{"formula": "CsRbZn2SbP", "sg": "P-3m1", "xc": "r²SCAN", "volume [Å³ per atom]": 31.5}
{"formula": "As4Te3S3", "sg": "Cm", "case": "+2.4% biaxial strain in the (001) plane, other dimensions held", "xc": "HSE06+D3", "computed band gap [eV]": 1.09}